Calculated properties

Q: What does r²SCAN+rVV10 give for the reaction PH2* → PH* + H* (decomposition of an adsorbed fragment; the group's H moves to a surface Si atom that is two bonds from its site, and its P atom bonds to a surface Si atom that is bonded to its site) at the two atoms of one dimer (Si-PH2 and Si-H) on otherwise clean 2×1-reconstructed Si(001) under an in-plane strain of +1.5% (2.44 nm² cell) (remark: not checked against measurements; a bare dimer is flat rather than buckled in some state; on this stretched face a flat dimer may be lower)?
A: The reaction energy, E(products) − E(reactants) is -0.26 eV and the ΔE to the best-site product found is -0.63 eV.

Q: What does transition-state theory on rev-vdW-DF2//r²SCAN+rVV10 give for dichlorobis(cyclopentadienyl)hafnium adsorbed on a full inhibitor layer of aniline (bound by aniline + OH* → C6H6N* + H2O; 4.2 per nm²) on amorphous HfO2 with 6.7 OH per nm² (1.19 nm² cell, gas at 10 Pa) (remark: not checked against measurements; one patch of a glass that a learned potential made; with estimated vibrations)?
A: The log10 θ_mol,eq (fractional, non-reactive) at 250 °C is -8.6.